DFT results

[transition-state theory on r2SCAN+rVV10 (no better than guessing on published processes)] bare W(110) vs. amorphous Si3N4 (4.3 nm⁻² NH2, 4.3 nm⁻² NH), initial uptake of SiH2I2 with no inhibitor, precursor at 10 Pa (remark: this method missed its lab check on sticking probabilities; first steps on ideal surfaces, not a film's selectivity; one patch of a glass that a learned potential made; the slab has a lower form; this approach missed its lab check on selectivity; uptake on W(110) may be too high): log10 of the uptake rate ratio of W(110) to Si3N4 at 250 °C = 1.6, log10 of the uptake rate ratio of W(110) to Si3N4 at 400 °C = 2.5, log10 of the uptake rate ratio of W(110) to Si3N4 at 550 °C = 3.1